Computed values

Compound & Symmetry & Case & Theory & Remark & Result \\
\hline
Mg4Hg2STe5 & P3m1 & at 2 GPa & rSCAN & - & DOS near E_F (about ±0.4 eV) 0.250 states/eV per atom \\
Sr2AuAsO6 & C2/m & - & MACE-MPA-0 (machine-learned potential) & - & lowest ω_opt(Γ) (< 0 if imaginary) 102.2 cm-1 \\
VAu2 intermetallic & P6/mmm, #191 & with the lattice vectors of NbAu2 & OFR2 & doubtful: a missing or small moment may come from starting with too little spin, or none & magnetization M 0.0 μB/atom \\
Ta3SBr7 & Cm, #8 & uniaxial strain ∥ [010]: -1.5% & OFR2 & - & calculated smallest direct gap 0.901 eV \\
Mg2Sc2Cu & I4/mmm & - & PET-OMat-S (machine-learned potential) & - & K_0 51 GPa \\
zinc indium selenide Zn5In2Se8 & I-4m2, #119 & - & HSE06 & - & calculated energy band gap 1.9 eV \\
calcium vanadium iodide CaVI4 & P2/m, #10 & - & PET-OMat-S+D3(BJ) (machine-learned potential) & - & K_0 17 GPa \\
FeCoPtNi intermetallic & Pmmm, #47 & +0.5% equibiaxial strain in (001) & EAM (force field) & - & strain energy 0.215 meV atom⁻¹; avg. in-plane stress (+ = tension) 0.573 GPa \\